At the r2SCAN level, an O atom (neighbours In at 2.12 Å (which has 4 O), In at 2.15 Å (5 O), Zn at 2.15 Å (4 O); 2.22 Å from the defect) at an O vacancy (charge +2; the missing O was bonded to 1 In, 1 Ga and 1 Zn; nearest metals In at 1.8 Å, Zn at 2.1 Å, Ga at 2.5 Å, Zn at 2.8 Å and Zn at 3.1 Å) in amorphous InGaZnO4 of low density (5.24 g/cm³) (remark: such values missed their lab check; a learned potential made the glass; includes a lasting rearrangement of the glass; the sign means little, as η is near 1) shows a ¹⁷O QCC (C_Q) of -4.74 MHz and a quadrupolar asymmetry of 0.89.